Calculated properties

rigid-ion Morse (force field) gives rutile stannic oxide ((100)-plane biaxial strain: +1.5%) (remark: without LO-TO splitting) a highest-frequency Γ mode without LO–TO splitting of 844 cm-1. When unstrained SnO2 (rutile, P42/mnm) is measured, the highest zone-centre phonon is 782 cm⁻¹ (single crystal, B2g).